Simulation summary

According to DFT-LDA, MgZnO2 [Cm] has a volume of 11.5 Å³/atom.